Within the study of adsorption in HSE06+D4 (starting from r2SCAN's structures), the (010) surface plane of NaBiCl4 [No. 13] (slab: large) is found to have an adsorption energy E_ads of N2 calculated using HSE06 with the D4 dispersion correction of -0.18 eV.